First-principles data

Calculations on Ta adatom on a free-standing 1T-HfS₂ monolayer with a nearest-neighbour S divacancy across the layer, one vacancy in the top and one in the bottom face (at the transition state for passing through) with r²SCAN+rVV10 yield a distance from the sheet's mid-plane of 0.01 Å, a q_Bader(Ta) of 0.04 e, a d_min(Ta–S) of 2.46 Å, a d_min(Ta–Hf) of 2.56 Å and an energy cost of deforming the sheet of 1.98 eV.
With transition-state theory on r²SCAN+rVV10, we obtain for the reaction [C2F3O2]* + MoCl5 → Cl* + [C2F3O2]MoCl4 at a full inhibitor layer of CF3COOH (bound by CF3COOH + OH* → C2O2F3* + H2O; 3.4 per nm²) on a-SiO₂ (4.1 OH/nm²) (1.45 nm² cell, gas at 10 Pa) (remark: not checked against measurements; one patch of a glass that a learned potential made; the slab has a lower form; with estimated vibrations) an Arrhenius parameter E_a for the rate constant from the adsorbed state at 400 °C of 1.92 eV, a log10 A (s⁻¹), reaction from the adsorbed state, 400 °C of 13.2, a log10 k_fwd (k_fwd in s⁻¹, adsorbed reactant) at 400 °C of -1.2, a common logarithm of the rate coefficient for the reverse process (per second) at 400 °C of 3.9 and a log10 of the reactive sticking coefficient at 400 °C of -14.1.
With harmonic transition-state theory on r²SCAN+rVV10//rev-vdW-DF2, we obtain for the reaction Al(acac)* → Al* + acac* on Ru(10-11) (acac: acetylacetonate) (remark: the same calculation in rev-vdW-DF2 missed its lab check on barriers; the barrier may be too low, as DFT didn't follow the whole path) a log10 of the forward rate constant in s⁻¹ at 200 °C of -1.9, a log10 of the forward rate constant in s⁻¹ at 300 °C of 0.8, a log10 of the forward rate constant in s⁻¹ at 400 °C of 2.7 and a lg(k_rev/s⁻¹) at 300 °C, site-normalised, unit coverages of 1.1.
With r²SCAN-D4//PBE0-D3(BJ), we obtain for the gas-phase reaction Al(CH3)2I → Al(CH3)2 + I (remark: not checked against measurements) an enthalpy of reaction at 298 K of 353.0 kJ/mol.